Simulation summary

At the r2SCAN+rVV10 level, (NO)(B2F7) (P1) shows an E_form of -2.41 eV per atom.